First-principles data

the cleavage of the Si–Ge bond by aqueous OH⁻ in the Si(GeH3)3-GeH3 cluster model of SiGe (3 added explicit waters, c(etchant) = 1 mol/L, along the associative path) was studied in ωB97M-V/SMD//B3LYP-D4 (remark: this method missed its lab check; no saddle was found, so a constrained structure stands in for it), where its Gibbs energy of the second transition state relative to the separated reactants (Si-Ge breaks, 25 °C) equals 48.3 kJ/mol.
HF attack on a Si(NH2)3-N(CH3)SiH3 cluster representing SiCN with Si–N bond rupture in aqueous medium (3 added explicit waters, c(etchant) = 1 mol/L, along the associative path) was studied in PBE0-D3(BJ)/SMD//B3LYP-D4 (remark: this method missed its lab check; in ωB97M-V/SMD it lies below a neighboring minimum, so is no barrier from that side), where its Gibbs energy of the second transition state relative to the separated reactants (H transfer, 25 °C) equals -5.4 kJ/mol.
Si–Ge scission by OH⁻(aq) in SiGe underneath its native oxide (cluster model: Si(OSiH3)2(GeH3)-GeH3) (3 added explicit waters, c(etchant) = 1 mol/L, along the associative path) was studied in ωB97M-V/C-PCM//B3LYP-D4 (remark: this method missed its lab check; in ωB97M-V/SMD it lies below a neighboring minimum, so is no barrier from that side), where its Gibbs energy of the second transition state relative to the separated reactants (Si-Ge breaks, 25 °C) equals -11.8 kJ/mol.
the reaction in which HF, acting with H3PO4, splits the Si–O bond of Si(CH3)(OH)2–OSiH3 (a cluster model of a low-dielectric-constant organosilicate) in water (associative mechanism, 3 additional explicit waters, preformed etchant complex at 1 mol/L) was studied in ωB97M-V/SMD//B3LYP-D4 (remark: this method missed its lab check; in ωB97M-V/SMD it lies below a neighboring minimum, so is no barrier from that side), where its Gibbs energy of the second transition state relative to the separated reactants (H transfer, 25 °C) equals 55.6 kJ/mol and its Gibbs energy of the third transition state relative to the separated reactants (Si-O breaks, 25 °C) equals 54.0 kJ/mol.